- Ca$_{2}$Ir$_{3}$In (space group R$\bar{3}$m, rhombohedral): r2SCAN (remark: the magnetic order is undecided) total magnetic moment per atom 0.1 μB per atom
- TiW$_{7}$PdBi (space group P4/nmm, tetragonal): r2SCAN total magnetic moment per atom 0.0 μB per atom
- NaBrO3 (space group P213): r2SCAN+rVV10 total magnetic moment per atom 0.0 μB per atom
- In7As5S3 (space group R3m): r2SCAN total magnetic moment per atom 0.0 μB per atom
- Fe$_{2}$AlSi$_{3}$ (space group P2$_{1}$/c, monoclinic): r2SCAN total magnetic moment per atom 0.0 μB per atom
- MgCdGe$_{2}$As$_{4}$ (space group I$\bar{4}$, tetragonal): r2SCAN+rVV10 total magnetic moment per atom 0.0 μB per atom
- CaTa2O6 (space group P-3): PBE0 total magnetic moment per atom 0.0 μB per atom
- Pa$_{3}$Rh$_{3}$Sb$_{4}$ (space group Imm2, orthorhombic): r2SCAN total magnetic moment per atom 0.0 μB per atom
- Fe$_{4}$CoNi (space group P4/mmm, tetragonal): r2SCAN total magnetic moment per atom 2.3 μB per atom
- PbHfCl$_{6}$ (space group P4$_{2}$/m, tetragonal): r2SCAN+rVV10 total magnetic moment per atom 0.0 μB per atom
- PtAg$_{2}$H$_{2}$ (space group Cmcm, orthorhombic): r2SCAN+rVV10 total magnetic moment per atom 0.0 μB per atom
- Fe$_{2}$Ga$_{2}$AlN$_{5}$ (space group I$\bar{4}$m2, tetragonal): r2SCAN total magnetic moment per atom 0.0 μB per atom
- La3YSi8 (space group P-4m2): r2SCAN total magnetic moment per atom 0.0 μB per atom
- ordered TlSe$_{0.5}$S$_{0.5}$ (space group Fmmm, orthorhombic): r2SCAN+rVV10 total magnetic moment per atom 0.0 μB per atom
- Cu$_{2}$SCl (space group R3m, rhombohedral): r2SCAN total magnetic moment per atom 0.0 μB per atom
- Nb3InN (space group Pm-3m): PBEsol total magnetic moment per atom 0.0 μB per atom